Simulation summary

r²SCAN gives Sr2VSiO6 (#225) a computed band gap of 0.00 eV.

r2SCANh gives Li4TiSe4 (#121) a net moment of 0.00 μB per atom.

r²SCAN gives HoBi4Sb12 (#166) a volume of 32.2 Å³ per atom.

HSE gives RbCrTi3O8 (Cm) a computed band gap of 3.55 eV.

PBEsol+DMFT at 600 K predicts that ZnMnWBr7 (C2221) (double counting: following, kelvin: 600) has a magnetic ions' share of the states at the poorer edge of the gap by DMFT, taken as 0 if there is no gap or a wide band sets it of 0.0 %.

r²SCAN predicts that CaMo2O4 (#119) has an energy of formation of -2.20 eV per atom.

r²SCAN gives RaBa(CO3)2 (#160) a volume of 15.7 Å³ per atom.

r²SCAN predicts that RbMnS2 (C2/c) has an energy of formation of -1.15 eV per atom.

r²SCAN predicts that Mn3PtB2 (#38) (no spin) has an energy of formation of 0.25 eV per atom.

r²SCAN gives Li2BaF4 (#122) a net moment of 0.00 μB per atom.

r2SCAN+U gives tetragonal spinel iron chromite a density of 5.02 g/cm³ and an energy above competing phases of -49 meV/atom. Experiment gives FeCr2O4 (chromite, spinel, Fd-3m) a density of 5.09 g/cm³ (X-ray density).

GGA-PBE predicts that vacancy-ordered double perovskite cesium hexachlororuthenate(IV) (#225) has a largest atomic moment of 1.27 μB, a magnetisation of 0.08 T, a size of the spin polarisation at Fermi level of 100 % and a lead of parallel spins over the best other order of 11 meV per magnetic atom.